Simulation summary

crystal & space group & case & theory & remark & ³¹P HFC Axx (principal value of smallest magnitude) [MHz] & intermediate-magnitude principal value of the ³¹P hyperfine tensor [MHz] & largest-magnitude eigenvalue of A(³¹P) [MHz] \\
\hline
zinc-blende GaP & F-43m & O on P's site next to Zn on Ga's site, charge -1, spin 1/2, about Cs symmetry, nucleus: P with 4 Ga at 2.35 to 2.39 Å, 2.39 Å from the atom with the most spin & DFT-HSE06 & this charge is never the stable one; the isotropic part lacks core polarization & 76.9 & 80.5 & 120 \\
zinc-blende InP & F-43m & Cd on In's site next to Cd on In's site, charge -1, spin 1/2, about C2v symmetry, nucleus: P with 4 In at 2.56 to 2.57 Å, 8.34 Å from the atom with the most spin, mean of 2 alike & DFT-HSE06 & probably depends on the cell's size; the isotropic part lacks core polarization & -2.61 & -2.89 & 28.3 \\